r2SCAN shifted to the HSE06 gap run on SnScCuSe2S (space group Cmcm) finished: refractive index at 589 nm (along a) = 4.11, refractive index at 589 nm (along b) = 4.07, refractive index at 589 nm (along c) = 4.21
r2SCAN run on Zn2Ba (space group Imma) finished: colour CIELAB (L*) = 79, colour CIELAB (a*) = 0.00, colour CIELAB (b*) = -5, colour CIELAB (C*) = 5
r2SCAN+rVV10 run on Ba3SrCa2S6 (space group C2/m) finished: electrons per atom (filled shells, Ba 5p) = 6.0, band centre from the valence band top (filled shells, Ba 5p) = -11.63 eV, electrons per atom (filled shells, S 3p) = 5.5, band centre from the valence band top (filled shells, S 3p) = -1.04 eV
r2SCAN run on Sn3Ti12Sb (space group Pmmm) finished: plasma frequency = 2.52 eV, rms Fermi velocity = 2.37 ×10⁵ m/s, resistivity times mean free path = 20.7 ×10⁻¹⁶ Ω m², lowest plasma frequency = 2.45 eV, highest plasma frequency = 2.58 eV, resistivity times mean free path along best axis = 19.3 ×10⁻¹⁶ Ω m²